r²SCAN with HSE06 band edges predicts that a vacancy on the sulfur sublattice (VS) in Cd3BeS4 in No. 121 (in the growth that favours it most) has a defect formation energy at mid-gap of 0.98 eV. r²SCAN with HSE06 band edges gives a vacancy on the copper sublattice (VCu) in Cu2MgSiS4 in No. 121 (in the growth that favours it most) a defect formation energy at mid-gap of 0.12 eV. r²SCAN with HSE06 band edges predicts that a silver self-interstitial (Ag_i) in Ag6SiO4(SeO4) in No. 141 (in equilibrium with the phases into which the crystal would decompose) has a defect formation energy at mid-gap of 1.29 eV. r²SCAN with HSE06 band edges predicts that a vacancy on the nitrogen sublattice (VN) in Ba2Si5N8 in No. 31 (site 2a at 0 0.8 0.84, in the growth that favours it most) has a defect formation energy at mid-gap of 1.65 eV. r²SCAN with HSE06 band edges predicts that a substitutional chromium impurity at the calcium site (CrCa) in CaAgP in No. 189 (in the growth that favours it most) has a defect formation energy at mid-gap of 1.71 eV. r²SCAN with HSE06 band edges gives an yttrium-on-zinc antisite defect (YZn) in YZnAsO in No. 129 (in the growth that favours it most) a defect formation energy at mid-gap of 2.61 eV. r²SCAN with HSE06 band edges predicts that hydrogen in an interstitial position (H_i) in V2WO8 in No. 8 (in the growth that favours it most) (remark: further charges may be stable) has a defect formation energy at mid-gap of -0.93 eV. r²SCAN with HSE06 band edges predicts that Ge on Bi's site in Bi4Ge3O12 in I-43d (in the growth that favours it most) has a defect formation energy at mid-gap of 1.71 eV. r²SCAN+rVV10 with HSE06 band edges predicts that a vacancy on the selenium sublattice (VSe) in Mg2Cd2TeSe3 in No. 5 (site 4c at 0.25 0.24 0.26, in the growth that favours it most) (remark: further charges may be stable) has a defect formation energy at mid-gap of 1.94 eV. r²SCAN with HSE06 band edges predicts that a substitutional molybdenum impurity at the tantalum site (MoTa) in Ta2Ni3S8 in No. 55 (in the growth that favours it most) (remark: further charges may be stable) has a defect formation energy at mid-gap of 0.32 eV. r²SCAN with HSE06 band edges gives a substitutional nitrogen impurity at the oxygen site (NO) in LiCuCO3 in No. 14 (site 4e at 0.14 -0.0 0.32, in the growth that favours it most) (remark: further charges may be stable) a defect formation energy at mid-gap of 1.78 eV. r²SCAN+rVV10 with HSE06 band edges predicts that a substitutional fluorine impurity at the tellurium site (FTe) in Ag2SnTe2Se in No. 36 (in the growth that favours it most) (remark: further charges may be stable) has a defect formation energy at mid-gap of 1.24 eV.